Simulation summary

With PBEsol ΔSCF on r2SCAN+rVV10 geometries, we obtain for an Al atom (bonded to 4 Cl) of intact adsorbed Al2Cl6 on clean Cu(111) (coverage 1.14 per nm²) (remark: its lab check passed, but had no case like this; partly dissociated, with a bond stretched by over 18%; its calibration, in a metal, may not carry over; at best metastable, as a reacted form is lower) a binding energy of the Al 2p3/2 photoemission line (zero at the Fermi level, calibrated using one measured line) of 75.02 eV.
With PBEsol ΔSCF on r2SCAN+rVV10 geometries, we obtain for a surface Al atom (bonded to 5 O, and to O of the adsorbate; 1.6 Å below the adsorbate-free surface's top heavy atom) beside intact adsorbed acetylacetone (enol) on Al2O3(1-102) (α phase, hydroxylated, terminal OH: 4.1 nm⁻², bridging OH: 4.1 nm⁻²) (coverage 0.82 per nm²) (remark: its calibration, in a metal, may not carry over; at best metastable, as a reacted form is lower) a binding energy Eb of the aluminum 2p3/2 level with respect to the vacuum level of the surface without adsorbates (calibrated to one measured line) of 78.78 eV.